DFT results

When Ge$_\text{Al}$ in Zr$_6$InAl [Pm-3] (substituted fraction x = 1/4) is calculated with SevenNet-l3i5 (machine-learned potential), the substitutional energy is -0.66 eV. When CuIn$_2$Se$_3$Cl [Cm] is calculated with DFT-PBEsol (remark: doubtful: the gap is so narrow that the bands may be inverted), the electron effective mass is 0.12 m0. We ran hybrid DFT (HSE06) on neutral Vac$_\text{Sc}$ (3-fold site) in Sc$_4$P$_3$Te [P6$_3$/mmc] (48-site supercell) and found that its density of states N(E) averaged over approximately E$_F$ ± 0.4 eV is 0.171 states/eV per atom. When Pt substituting for Au in Sc4AuGa3 [P4/mmm] (1 in 4) is calculated with DFT-PBEsol, the density of states N(E) averaged over approximately E$_F$ ± 0.4 eV is 0.649 states/eV per atom. When L12 Fe$_3$Ga is calculated with DFT (r2SCAN), the density of states N(E) averaged over approximately E$_F$ ± 0.4 eV is 0.461 states/eV per atom, the spin polarisation in the vicinity of the Fermi level is -45.47 %, the Voigt–Reuss–Hill shear modulus is 57.53 GPa, the modulus of elasticity (Hill average) is 155.3 GPa, the elastic tensor component C$_{11}$ is 192.1 GPa and the elastic tensor component C$_{12}$ is 162.3 GPa. When SrMgZnSb2O8 [P3] is calculated with DFT (r2SCAN), the formation energy per atom is -1.97 eV atom⁻¹. When neutral Vac$_\text{C}$ (next to 4 Al) in Al$_4$Ta$_2$C$_5$ [C2/m] (33 atoms per supercell, pure elements as reference) is calculated with mBEEF (remark: doubtful: it includes the strain energy of another functional's geometry), the E$_{form}$ is 1.40 eV. When neutral Ti$_\text{Ru}$ in Ti$_2$RuPt$_5$ [Pbam] (32 atoms per supercell, pure elements as reference) is calculated with hybrid DFT (HSE06) (remark: doubtful: it includes the strain energy of another functional's geometry), the E$_{form}$ is -0.66 eV.